First-principles data

HSE06@PBE run on Ba1 Br1 Cl1 O6 (Cc) finished: computed band-gap energy = 5.75 eV